{"formula": "ferroelectric orthorhombic HfO2", "case": "W at the Hf position, charge -2, spin 1, about C1 symmetry, nucleus: O with 3 Hf at 2.02 to 2.76 Å and 1 W at 2.09 Å, 2.09 Å from the atom with the most spin", "xc": "HSE06", "remark": "this charge is never the stable one; the electron may be partly the host's own", "a_iso(¹⁷O) [MHz]": 2.06, "uniaxial hyperfine constant b of the oxygen-17 nucleus (A∥ = a + 2b) [MHz]": 2.61, "C_Q(¹⁷O) [MHz]": -2.59, "EFG asymmetry parameter η": 0.81, "Voronoi atomic spin population ρ [electrons]": 0.067, "PAW-sphere s spin population of the atom [electrons]": -0.001}
{"formula": "hafnon (HfSiO4)", "case": "Ti at the Hf position next to an O-site vacancy, charge -1, spin 1/2, about Cs symmetry, nucleus: O with 1 Si at 1.62 Å, 1 Hf at 2.09 Å and 1 Ti at 2.24 Å, 2.24 Å from the atom with the most spin, mean of 2 alike", "xc": "HSE06", "a_iso(¹⁷O) [MHz]": 1.66, "uniaxial hyperfine constant b of the oxygen-17 nucleus (A∥ = a + 2b) [MHz]": -0.71, "C_Q(¹⁷O) [MHz]": -2.78, "EFG asymmetry parameter η": 0.84, "Voronoi atomic spin population ρ [electrons]": 0.001, "p-projected spin magnetization within the atom's PAW sphere [electrons]": -0.003}
{"formula": "ordered Hf0.5Zr0.5O2", "sg": "Pc, #7", "case": "Sr at the Hf position next to W at the Hf position, polar orthorhombic phase, Hf and Zr in alternate (001) planes, charge -2, spin 1, about C1 symmetry, nucleus: O with 2 Zr at 2.08 to 2.35 Å, 1 W at 2.12 Å and 1 Hf at 2.21 Å, 2.12 Å from the atom with the most spin", "xc": "DD-PBE0 on HSE06 geometries", "a_iso(¹⁷O) [MHz]": 0.71, "uniaxial hyperfine constant b of the oxygen-17 nucleus (A∥ = a + 2b) [MHz]": 2.23, "C_Q(¹⁷O) [MHz]": -2.86, "Voronoi atomic spin population ρ [electrons]": 0.047}
{"formula": "monoclinic ZrO2", "sg": "P21/c, #14", "case": "Mn at the Zr position, charge +2, spin 1/2, about C1 symmetry, nucleus: O with 1 Mn at 1.84 Å and 2 Zr at 2.11 to 2.19 Å, 1.84 Å from the atom with the most spin", "xc": "DD-PBE0 on HSE06 geometries", "remark": "the ground state is unsure; may be spin-contaminated", "a_iso(¹⁷O) [MHz]": 2.54, "uniaxial hyperfine constant b of the oxygen-17 nucleus (A∥ = a + 2b) [MHz]": 13.9, "C_Q(¹⁷O) [MHz]": -4.54, "Voronoi atomic spin population ρ [electrons]": 0.025}
{"formula": "rutile GeO2", "sg": "P42/mnm, #136", "case": "Sc at the Ge position, charge 0, spin 1/2, about Cs symmetry, nucleus: O with 2 Ge at 1.95 to 1.97 Å and 1 Sc at 2.16 Å, with the most spin", "xc": "HSE06", "a_iso(¹⁷O) [MHz]": -51.5, "uniaxial hyperfine constant b of the oxygen-17 nucleus (A∥ = a + 2b) [MHz]": -119, "C_Q(¹⁷O) [MHz]": -11.5, "EFG asymmetry parameter η": 0.67, "Voronoi atomic spin population ρ [electrons]": 0.780, "PAW-sphere s spin population of the atom [electrons]": 0.012}
{"formula": "β-Ga2O3", "sg": "C2/m", "case": "Mg on Ga's site next to Sn on Ga's site, charge +1, spin 1/2, on the Ga site with 6 O at a mean 2.00 Å and the Ga site with 6 O at a mean 2.00 Å, about C1 symmetry, nucleus: O with 2 Ga at 1.92 to 2.09 Å and 1 Mg at 2.12 Å, with the most spin", "xc": "r2SCAN on HSE06 geometries", "remark": "in a test radical the isotropic part was over 25% off the all-electron value", "a_iso(¹⁷O) [MHz]": -89.6, "uniaxial hyperfine constant b of the oxygen-17 nucleus (A∥ = a + 2b) [MHz]": -109}
{"formula": "sapphire (Al2O3)", "case": "vanadium at the Al position, charge +1, spin 1/2, about C1 symmetry, nucleus: O with 3 Al at 1.87 to 2.00 Å and 1 V at 2.00 Å, 2.0 Å from the atom with the most spin", "xc": "HSE06", "a_iso(¹⁷O) [MHz]": -0.28, "uniaxial hyperfine constant b of the oxygen-17 nucleus (A∥ = a + 2b) [MHz]": -3.21, "C_Q(¹⁷O) [MHz]": 2.84, "EFG asymmetry parameter η": 0.26, "Voronoi atomic spin population ρ [electrons]": 0.013, "p-projected spin magnetization within the atom's PAW sphere [electrons]": 0.004}
{"formula": "rock-salt MgO", "case": "B at the Mg position next to B at the Mg position, charge -1, spin 1/2, about C2v symmetry, nucleus: O with 1 B at 1.50 Å and 5 Mg at 2.10 to 2.24 Å, 1.5 Å from the atom with the most spin, mean of 2 alike", "xc": "r2SCAN on HSE06 geometries", "remark": "in a test radical the isotropic part was over 25% off the all-electron value", "a_iso(¹⁷O) [MHz]": -7.82, "uniaxial hyperfine constant b of the oxygen-17 nucleus (A∥ = a + 2b) [MHz]": -5.85}
{"formula": "InGaZnO4", "sg": "P2/m, #10", "case": "Ir at the Ga position, Ga and Zn ordered in rows, charge 0, spin 1, about Cs symmetry, nucleus: O with 2 Zn at 1.96 Å, 1 Ga at 2.04 Å and 1 Ir at 2.10 Å, 2.1 Å from the atom with the most spin", "xc": "HSE06", "a_iso(¹⁷O) [MHz]": -47.2, "uniaxial hyperfine constant b of the oxygen-17 nucleus (A∥ = a + 2b) [MHz]": -8.11, "C_Q(¹⁷O) [MHz]": -2.50, "EFG asymmetry parameter η": 0.67, "Voronoi atomic spin population ρ [electrons]": 0.200, "PAW-sphere s spin population of the atom [electrons]": 0.012}
{"formula": "tetragonal SrTiO3", "sg": "I4/mcm", "case": "Ru on Ti's site, charge 0, spin 1, about C1 symmetry, nucleus: O with 1 Ru at 1.90 Å, 1 Ti at 2.07 Å and 3 Sr at 2.65 to 2.77 Å, 1.9 Å from the atom with the most spin", "xc": "PBEsol on HSE06 geometries", "remark": "some of the distortion may be the host's own", "a_iso(¹⁷O) [MHz]": -2.41, "uniaxial hyperfine constant b of the oxygen-17 nucleus (A∥ = a + 2b) [MHz]": 8.56, "C_Q(¹⁷O) [MHz]": -2.89, "Voronoi atomic spin population ρ [electrons]": 0.227}
{"formula": "ZrSiO4", "sg": "I41/amd, #141", "case": "F at the O position, charge 0, spin 1/2, about Cs symmetry, nucleus: O with 1 Si at 1.63 Å and 2 Zr at 2.20 to 2.26 Å, 2.26 Å from the atom with the most spin", "xc": "DD-PBE0 on HSE06 geometries", "remark": "this charge is never the stable one", "a_iso(¹⁷O) [MHz]": 5.94, "uniaxial hyperfine constant b of the oxygen-17 nucleus (A∥ = a + 2b) [MHz]": -0.66, "Voronoi atomic spin population ρ [electrons]": 0.028}
{"formula": "alpha-quartz SiO2", "sg": "P3221", "case": "S on O's site next to interstitial F, charge 0, spin 1/2, about C1 symmetry, nucleus: O with 2 Si at 1.61 to 1.62 Å, 3.19 Å from the atom with the most spin", "xc": "PBEsol on HSE06 geometries", "a_iso(¹⁷O) [MHz]": -5.60, "uniaxial hyperfine constant b of the oxygen-17 nucleus (A∥ = a + 2b) [MHz]": -1.79, "C_Q(¹⁷O) [MHz]": -5.17, "Voronoi atomic spin population ρ [electrons]": 0.015}
{"formula": "hexagonal La2O3", "sg": "P-3m1, #164", "case": "Hf at the La position next to an O self-interstitial, charge 0, spin 1/2, about Cs symmetry, nucleus: O with 1 Hf at 2.02 Å, 1 O at 2.13 Å and 2 La at 2.47 Å, part of the defect, 2.13 Å from the atom with the most spin", "xc": "PBEsol on HSE06 geometries", "remark": "this charge is never the stable one", "a_iso(¹⁷O) [MHz]": -53.0, "uniaxial hyperfine constant b of the oxygen-17 nucleus (A∥ = a + 2b) [MHz]": -65.8, "C_Q(¹⁷O) [MHz]": -7.25, "Voronoi atomic spin population ρ [electrons]": 0.432}